{"formula": "Ta2Ni", "sg": "I4/mmm", "case": "using the Ta2Pt cell parameters", "xc": "PBEsol+DMFT", "largest long-lived d-shell local moment in the paramagnetic state [μB]": 0.083, "instantaneous d-shell moment (maximum over sites) [μB]": 1.055, "m*/m_band": 1.105}
{"formula": "HfCo3B2", "sg": "P6/mmm", "xc": "PBEsol+DMFT", "largest long-lived d-shell local moment in the paramagnetic state [μB]": 0.098, "instantaneous d-shell moment (maximum over sites) [μB]": 1.415, "m*/m_band": 1.253}
{"formula": "FeAlGe", "sg": "P4/nmm", "xc": "PBEsol+DMFT", "largest long-lived d-shell local moment in the paramagnetic state [μB]": 0.236, "instantaneous d-shell moment (maximum over sites) [μB]": 1.658, "m*/m_band": 1.331}
{"formula": "Ir2PtCu", "sg": "P4/mmm", "xc": "PBEsol+DMFT", "largest long-lived d-shell local moment in the paramagnetic state [μB]": 0.010, "instantaneous d-shell moment (maximum over sites) [μB]": 0.420, "m*/m_band": 1.002}
{"formula": "Co4PtNi4", "sg": "I4/mmm", "case": "uniaxial strain ∥ [100]: +1.2%", "xc": "PBEsol+DMFT", "largest long-lived d-shell local moment in the paramagnetic state [μB]": 1.107, "instantaneous d-shell moment (maximum over sites) [μB]": 1.714, "m*/m_band": 2.571}
{"formula": "FeCo7", "sg": "Cmmm", "xc": "PBEsol+DMFT", "largest long-lived d-shell local moment in the paramagnetic state [μB]": 1.922, "instantaneous d-shell moment (maximum over sites) [μB]": 2.444}
{"formula": "CoPtNi3Al5", "sg": "P4mm", "case": "P4mm atomic arrangement with 9% mixed pairs", "xc": "PBEsol+DMFT", "largest long-lived d-shell local moment in the paramagnetic state [μB]": 0.311, "instantaneous d-shell moment (maximum over sites) [μB]": 1.319, "m*/m_band": 1.339}
{"formula": "TiCo4Pt", "sg": "F-43m", "case": "-1.5% (111) biaxial strain, out-of-plane dimension fixed", "xc": "PBEsol+DMFT", "largest long-lived d-shell local moment in the paramagnetic state [μB]": 0.590, "instantaneous d-shell moment (maximum over sites) [μB]": 1.610, "m*/m_band": 1.855}
{"formula": "InCuFe2S4", "sg": "I-42m", "xc": "PBEsol+DMFT", "largest long-lived d-shell local moment in the paramagnetic state [μB]": 2.922, "instantaneous d-shell moment (maximum over sites) [μB]": 3.059}
{"formula": "HfPdPb", "sg": "F-43m", "xc": "PBEsol+DMFT", "largest long-lived d-shell local moment in the paramagnetic state [μB]": 0.026, "instantaneous d-shell moment (maximum over sites) [μB]": 0.802}
{"formula": "V2CrRuN4", "sg": "P3m1", "case": "uniaxial strain ∥ [1-100]: -3.6%", "xc": "PBEsol+DMFT", "largest long-lived d-shell local moment in the paramagnetic state [μB]": 0.216, "instantaneous d-shell moment (maximum over sites) [μB]": 1.878, "m*/m_band": 1.279}
{"formula": "FeRhPd2", "sg": "P4/mmm", "case": "on the lattice of FeRhNi2", "xc": "PBEsol+DMFT", "largest long-lived d-shell local moment in the paramagnetic state [μB]": 2.522, "instantaneous d-shell moment (maximum over sites) [μB]": 2.768}
{"formula": "HfNbCPb", "sg": "P-3m1", "xc": "PBEsol+DMFT", "largest long-lived d-shell local moment in the paramagnetic state [μB]": 0.042, "instantaneous d-shell moment (maximum over sites) [μB]": 1.696, "m*/m_band": 1.044}
{"formula": "MnCo2Sn", "sg": "Fm-3m", "case": "+1% uniaxial strain along [110]", "xc": "PBEsol+DMFT", "largest long-lived d-shell local moment in the paramagnetic state [μB]": 3.511, "instantaneous d-shell moment (maximum over sites) [μB]": 3.668}
{"formula": "ZrV3S5Te3", "sg": "P3m1", "xc": "PBEsol+DMFT", "largest long-lived d-shell local moment in the paramagnetic state [μB]": 0.672, "instantaneous d-shell moment (maximum over sites) [μB]": 1.943, "m*/m_band": 1.552}
{"formula": "NiO", "sg": "I4/m", "case": "using the SnO cell parameters", "xc": "PBEsol+DMFT", "largest long-lived d-shell local moment in the paramagnetic state [μB]": 1.885, "instantaneous d-shell moment (maximum over sites) [μB]": 1.921}
{"formula": "B2 CoSi", "case": "uniaxial strain ∥ [111]: +1%", "xc": "PBEsol+DMFT", "largest long-lived d-shell local moment in the paramagnetic state [μB]": 0.253, "instantaneous d-shell moment (maximum over sites) [μB]": 1.311, "m*/m_band": 1.430}
{"formula": "Ta2WVTe8", "sg": "P3m1", "case": "-0.8% isotropic strain within the (0001) plane", "xc": "PBEsol+DMFT", "largest long-lived d-shell local moment in the paramagnetic state [μB]": 0.828, "instantaneous d-shell moment (maximum over sites) [μB]": 2.031, "m*/m_band": 1.334}
{"formula": "Co4PtCu", "sg": "P-6", "xc": "PBEsol+DMFT", "largest long-lived d-shell local moment in the paramagnetic state [μB]": 1.050, "instantaneous d-shell moment (maximum over sites) [μB]": 1.691, "m*/m_band": 2.714}
{"formula": "hexagonal Mn3Ge", "sg": "P63/mmc", "case": "uniaxial strain ∥ [0001]: -0.75%", "xc": "PBEsol+DMFT", "largest long-lived d-shell local moment in the paramagnetic state [μB]": 3.080, "instantaneous d-shell moment (maximum over sites) [μB]": 3.365}
{"formula": "CsMnBr3", "sg": "P63/mmc", "case": "+2% (0001) biaxial strain, out-of-plane dimension fixed", "xc": "PBEsol+DMFT", "remark": "not the ground state", "largest long-lived d-shell local moment in the paramagnetic state [μB]": 4.849, "instantaneous d-shell moment (maximum over sites) [μB]": 4.864}
{"formula": "Fe2Pt5Ni3", "sg": "C2/m", "case": "+1% uniaxial strain along [010]", "xc": "PBEsol+DMFT", "largest long-lived d-shell local moment in the paramagnetic state [μB]": 2.658, "instantaneous d-shell moment (maximum over sites) [μB]": 2.858}
{"formula": "MnFeGe2", "sg": "P4/mmm", "case": "using the MnFeSi2 cell parameters", "xc": "PBEsol+DMFT", "largest long-lived d-shell local moment in the paramagnetic state [μB]": 0.381, "instantaneous d-shell moment (maximum over sites) [μB]": 1.826, "m*/m_band": 1.390}
{"formula": "Fe2Pd3Ni3", "sg": "Pm", "case": "+0.75% isotropic strain within the (001) plane", "xc": "PBEsol+DMFT", "largest long-lived d-shell local moment in the paramagnetic state [μB]": 2.559, "instantaneous d-shell moment (maximum over sites) [μB]": 2.791}